Calculated properties

formula; symmetry; functional; result
Y3CTe2; C2/c, #15; r2SCAN+rVV10; "electrons per atom (filled shells, Y 4d) 2.0; electrons per atom (filled shells, C 2p) 3.4; band centre from the Fermi level (filled shells, C 2p) -2.26 eV; electrons per atom (filled shells, Te 5s) 1.6; band centre from the Fermi level (filled shells, Te 5s) -12.46 eV; electrons per atom (filled shells, Te 5p) 4.5"
Ba2CaZn3Ge4; P-4m2, #115; r²SCAN; "electrons per atom (filled shells, Ge 4p) 3.8; band centre from the Fermi level (filled shells, Ge 4p) -1.82 eV"
CaLa2Rh4Sb3; P-4m2, #115; r²SCAN; "electrons per atom (filled shells, Sb 5s) 1.5; band centre from the Fermi level (filled shells, Sb 5s) -10.16 eV; electrons per atom (filled shells, Sb 5p) 3.5; band centre from the Fermi level (filled shells, Sb 5p) -3.65 eV"
YTa2Ga4; I4/mmm, #139; r²SCAN; "electrons per atom (filled shells, Y 4d) 2.2; band centre from the Fermi level (filled shells, Y 4d) -2.32 eV; electrons per atom (filled shells, Ta 5d) 4.1; band centre from the Fermi level (filled shells, Ta 5d) -2.08 eV; electrons per atom (filled shells, Ga 4s) 1.0; band centre from the Fermi level (filled shells, Ga 4s) -7.06 eV"